Calculated properties

Q: What does HSE06 give for an adatom of Au on free-standing monolayer WSe2 (2H) under 2% biaxial compression (remark: such sites, shapes and spins missed their lab check)?
A: The height of the Au atom above the sheet's outer atomic plane (charge 0) is 2.38 Å, the Bader charge of the Au atom (charge 0) is -0.11 e, the net spin moment (charge -1) is 0.0 μB, the distance from the Au atom to its nearest neighbour, Se (charge -1) is 2.98 Å, the height of the Au atom above the sheet's outer atomic plane (charge -1) is 2.36 Å and the Bader charge of the Au atom (charge -1) is -0.45 e.